Computed values

bilayer of H-MoSTe (Te-Mo-S from the bottom) on MoSe2 in AbA AbA stacking, anion positions in capital letters, lowest plane first, strained to remove the lattice mismatch / HSE06-D3(BJ) on r2SCAN+rVV10 geometries (remark: not checked against measurements; sensitive to the layer spacing, which this method didn't relax) / relative energy with respect to AbA BcB stacking: 129.45 meV per unit cell
bilayer of H-MoSeTe (Se-Mo-Te from the bottom) in AbA AbA stacking, anion positions in capital letters, lowest atomic plane first / HSE06-D3(BJ) on r2SCAN+rVV10 geometries (remark: not checked against measurements; sensitive to the layer spacing, which this method didn't relax) / relative energy with respect to AbA BcB stacking: 164.50 meV per unit cell
bilayer of H-WSeTe (Te-W-Se from the bottom) on H-WSeTe (Se-W-Te from the bottom) in AbA AbA stacking, anion positions in capital letters, lowest atomic plane first / DFT-LDA (remark: not checked against measurements) / relative energy with respect to AbA BcB stacking: 69.28 meV per unit cell / interlayer separation measured between the facing planes of atoms: 4.217 Å